{"formula": "theta-Al2O3 (001) slab model (space group C2/m, 6 cation layers, no substrate)", "case": "indexed on a 11.8 × 2.9 × 5.6 Å cell, bare", "xc": "one-shot HSE06 on r²SCAN+rVV10 orbitals and geometries", "remark": "not checked against measurements", "specific surface energy (mean of both faces) [J m-2]": 1.90, "E − E_bulk (α, corundum, R-3c) [meV per cation]": 382.8}
{"formula": "GaAs", "case": "iridium replacing gallium (IrGa), charge +1, 1 unpaired electron, no free-carrier scattering, 1e20 defects/cm³", "xc": "HSE06 (partly with r²SCAN force constants) + T-matrix and Boltzmann transport", "remark": "the same calculation in r2SCAN missed its lab check on dopants that give free carriers; leaves out scattering by the defect's spin or reorientation; rough, as its electronic state depends on the k-points", "average phonon-defect relaxation rate 1/τ at 0.5 THz, mass mismatch only [ns⁻¹]": 0.035, "average phonon-defect relaxation rate 1/τ at 1 THz, mass mismatch only [ns⁻¹]": 0.93, "average phonon-defect relaxation rate 1/τ at 1.5 THz, mass mismatch only [ns⁻¹]": 17, "average phonon-defect relaxation rate 1/τ at 2 THz, mass mismatch only [ns⁻¹]": 68, "average phonon-defect relaxation rate 1/τ at 3 THz, mass mismatch only [ns⁻¹]": 24, "average phonon-defect relaxation rate 1/τ at 4 THz, mass mismatch only [ns⁻¹]": 7.6}
{"formula": "gas-phase reaction MoOF4 + Si(OOH)(OSiH3)3 → Mo(OOSi(OSiH3)3)(OH)F4", "case": "second reactant: a molecular model of a hydroperoxide; surface modeled: silica", "xc": "ωB97X-D3(BJ)", "remark": "the new group bends back onto the metal, which a surface may not allow", "ZPE correction to ΔH_rxn [kJ/mol]": 5.5}
{"formula": "the Σ9 (114) twin boundary in B20 CoSi", "xc": "GGA-PBEsol", "remark": "not checked against measurements", "work of separation, W_sep [J m-2]": 3.75}
{"formula": "non-crystalline Ga-Zn oxide of metal composition Ga:Zn = 1:1", "case": "O atom (bonded to 3 Ga; 2.94 Å from the defect) at interstitial H (charge -1; as H on metal; nearest metals Zn at 1.7 Å, Ga at 1.8 Å, Zn at 3.1 Å, Zn at 3.2 Å and Ga at 3.2 Å)", "xc": "LAK on r²SCAN geometries", "remark": "such values missed their lab check; a learned potential made the glass; usually not the lowest form at this charge", "¹⁷O quadrupole coupling C_Q (eQV_zz/h) [MHz]": 5.01}
{"formula": "4H-SiC", "case": "complex of carbon on the silicon site and sulfur replacing carbon (CSi–SC), 4H polytype, charge +1, Cs symmetry, local vibrational mode: the only one, mostly of atoms other than the defect's C, in a phonon gap", "xc": "PBEsol at r²SCAN's lattice", "remark": "its lab check passed, but had no case like this", "harmonic frequency ω [cm-1]": 681}
{"formula": "ligand redistribution TaI5(g) + BCl3(g) → TaClI4(g) + BCl2I(g)", "xc": "transition-state theory with Eckart tunneling on ωB97M-V//ωB97X-D3(BJ)", "remark": "not checked against measurements", "log₁₀ reaction probability per collision (100 °C, high-pressure limit)": -7.5, "log₁₀ reaction probability per collision (200 °C, high-pressure limit)": -7.1, "log₁₀ reaction probability per collision (300 °C, high-pressure limit)": -6.8, "log₁₀ reaction probability per collision (400 °C, high-pressure limit)": -6.6}
{"formula": "MgZn7Se8", "sg": "F-43m", "case": "rhenium replacing zinc (ReZn), an ordered alloy, on the 4b site with 4 Se neighbours at a mean 2.47 Å", "xc": "G₀W₀@r²SCAN + r²SCAN relaxation energies", "remark": "spin-orbit coupling matters here, and is left out; less sure for a partly filled d or f shell; the host's gap may be too narrow; not converged with the cell's size; not checked against measurements", "(+2/+1) defect level above the top of the valence band [eV]": 0.87}